Simulation summary

rock-salt LiF(1 0 0) surface | r2SCAN meta-GGA | E_vac − E_VBM: 8.08 eV [lab value: LiF (Fm-3m): ionisation energy = 12.3 eV (approximate; called work function, vacuum level to valence band top)]
Sb2Po2Te (space group R-3m), start: HSE06 | G₀W₀@HSE06 with spin-orbit coupling | energy margin of the topological classification (G0W0): 0.51 eV | E_inv (G0W0, negative for inverted bands): -0.81 eV | persistent inversion energy in the single-shot GW approximation: -0.51 eV
GaTiSbO6 (space group P212121, No. 19) | r2SCAN+rVV10 | theoretical density: 5.82 g/cm3 | signed distance to the hull of all other phases (positive above): 2 meV per atom | cohesion energy: 5.47 eV atom⁻¹
YThMn4Ge4 (space group P4/mmm, No. 123) | r2SCAN meta-GGA | G: 59 GPa | E: 145 GPa
Mg3MnScN4 (space group P2/c, No. 13) | HSE06 hybrid DFT | magnetic moment: 0.00 μB/atom
Li2BaFeAlAs2P (space group Pmmn, No. 59) | r2SCAN meta-GGA | theoretical density: 4.36 g/cm3 | signed distance to the hull of all other phases (positive above): 16 meV per atom | cohesion energy: 3.69 eV atom⁻¹ | density of states at the Fermi level: 0.04 per eV per atom
Mo8O21 (space group C2, No. 5) | HSE06 hybrid DFT | maximum local magnetic moment: 0.43 μB | net magnetization: 0.00 T
HfNb2Fe6Sn3 (space group Immm, No. 71) | r2SCAN meta-GGA | heat of formation: -0.05 eV atom⁻¹